First-principles data

According to r2SCAN + SOC, tetragonal BeZnSi$_{2}$As$_{4}$ (I-4, no. 82) has an intrinsic charge-carrier density (n$_{i}$, 900 K) of 2.7e+16 per cm³.